Compound; Space group; System; Theory; Result
CrAu₄; I4/m; parallel spin configuration; LDA; calculated bandgap 0.00 eV
YPd₂Zn₃; P6/mmm; -; r2SCAN; ΔE_f -0.67 eV atom⁻¹
CsRb₂ReO₄; I-4; uniaxial [110] strain of -3.6%; PBEsol; atomic volume 21.7 Å^3/atom
PtFe2CoNi; P4mm; -; HISS; calculated bandgap 0.00 eV
Ti2VMoSe8; Cm; -; r2SCAN+rVV10; average V-site bond length (6 nearest neighbors) 2.506 Å
SiCl₃; R-3; (0001) plane strained biaxially by -1.6%; HSE12; calculated smallest direct gap 6.965 eV
GaAl₂Se₃; C2/m; -; SevenNet-0+D3(BJ) (machine-learned potential); "G_VRH 8.94 GPa; Young's modulus E in the Hill approximation 23.61 GPa; Poisson's ratio (Voigt–Reuss–Hill average) 0.320"
Ta6W5Nb; Immm; -1% biaxial strain in the (001) plane; PET-OMAD-S (machine-learned potential); "strain energy E_s 2.435 meV/atom; average in-plane stress (tensile positive) -2.408 GPa"